CaZnAsI [R3m] by PW91+U -> volume 31 Å³/atom